First-principles data

Crystal  System  Theory  Remark  Transition-state energy relative to that on the clean surface, both referenced to the gas phase [eV]
the reaction MoBr4* → MoBr3* + Br* on Si-terminated tetragonal MoSi2(112) precovered with 6.5 CH3 per nm²  1.24 nm² cell  RPBE//rev-vdW-DF2  the layer has a lower arrangement that the search missed; the surface itself rearranges; the layer rearranges into a higher form than its reference, and a lower one may exist; may include a further rebuilding of the surface; it binds differently on the clean surface  5.24
Ni(N,N'-diisopropylacetamidinate)2* → Ni(CH₃CH(CH₃)NC(CH₃)NC(CH₃)CH₃)(N,N'-diisopropylacetamidinate)* + H* on Al/Ni-terminated NiAl(110) precovered with 1.8 CH₃CH(CH₂)CH₃ per nm²  1.64 nm² cell, iPr-amd: N,N'-diisopropylacetamidinate  optB88-vdW//rev-vdW-DF2  the same calculation in rev-vdW-DF2 missed its lab check on clean surfaces' barriers; the clean surface was searched harder than the layer; it binds differently on the clean surface  0.12